r2SCAN+D3(BJ) run on orthorhombic BaCaZnSe3 in Cmcm, neutral missing Ca atom (v(Ca)), 36-atom supercell, referenced to the pure elements finished: formation energy E_f = 7.2 eV
vdW-DF-cx run on monoclinic Mg2Pb5S7 in C2/m, neutral missing S atom (v(S)) (site 3 of 4), 42-atom supercell, referenced to the pure elements (remark: doubtful: it includes the strain energy of another functional's geometry) finished: formation energy E_f = 2.3 eV
r2SCAN+rVV10 run on tetragonal LiVN2 in I-42d, neutral missing Li atom (Va(Li)), 40-atom supercell, referenced to the pure elements finished: formation energy E_f = 4.5 eV
PET-OMAD-S (machine-learned potential) run on tetragonal SrCa2Al in P4/mmm, neutral missing Al atom (v(Al)), 32-atom supercell, referenced to the pure elements finished: formation energy E_f = 0.6 eV
HSE run on Cd2SnZn2Te5 in Cm, neutral Zn-on-Cd antisite, 30-atom cell, from the pure elements finished: formation energy E_f = 0.0 eV
SevenNet-l3i5 (machine-learned potential) run on trigonal Cd3Hg3S5Te in P3m1, neutral missing Cd atom (v(Cd)) (site 2 of 3), 36-atom supercell, referenced to the pure elements finished: formation energy E_f = 2.9 eV
LDA run on SrMgCu2 in P63/mmc, neutral Cu interstitial, 32-atom cell, from the pure elements (remark: doubtful: it includes the strain energy of another functional's geometry) finished: formation energy E_f = 0.7 eV
r²SCAN run on cubic SrMgRh4 in F-43m, neutral missing Sr atom (v(Sr)), 24-atom supercell, referenced to the pure elements finished: formation energy E_f = 2.6 eV
r²SCAN run on rhombohedral Ga6AlPAs6 in R3m, neutral missing Ga atom (v(Ga)) (site 3 of 6), 42-atom supercell, referenced to the pure elements (remark: doubtful) finished: formation energy E_f = 3.8 eV
vdW-DF run on orthorhombic LaYSc2O6 in Pmn2_1, neutral missing La atom (v(La)), 40-atom supercell, referenced to the pure elements (remark: doubtful: it includes the strain energy of another functional's geometry) finished: formation energy E_f = 12.3 eV
r2SCAN+SOC run on tetragonal LaAgIn5 in P4/mmm, neutral In interstitial (In(i)), 28-atom supercell, referenced to the pure elements (remark: doubtful: it includes the strain energy of another functional's geometry) finished: formation energy E_f = 0.7 eV
HSE06+D3(BJ) run on monoclinic Pt5PdSe12 in C2/m, neutral Pt interstitial (Pt(i)), 36-atom supercell, referenced to the pure elements (remark: doubtful: it includes the strain energy of another functional's geometry) finished: formation energy E_f = 1.7 eV
r²SCAN run on tetragonal Mg2In9Ga in P4/mmm, neutral missing In atom (v(In)) (site 3 of 4), 24-atom supercell, referenced to the pure elements (remark: doubtful) finished: formation energy E_f = 0.4 eV
GGA-PBEsol run on cubic PdSnS in P2_13, neutral missing S atom (v(S)), 24-atom supercell, referenced to the pure elements finished: formation energy E_f = 2.2 eV
LDA run on cubic Ba2As in Fm-3m, neutral Ba-on-As antisite defect (Ba(As)), 24-atom simulation cell, As-rich chemical potentials finished: formation energy E_f = 6.2 eV
GGA-PBEsol run on tetragonal SrNb7O9 in P4/mmm, neutral missing Nb atom (v(Nb)) (site 2 of 3), 34-atom supercell, referenced to the pure elements finished: formation energy E_f = 3.1 eV